KNa5H5F (C2/m, #12) by HSE -> computed lowest direct bandgap 5.02 eV
SmCoGe2 (Cmcm) by r²SCAN -> theoretical density 8.16 g/cm³, decomposition energy (negative if stable) -16 meV per atom, D(E_F) 0.45 per eV per atom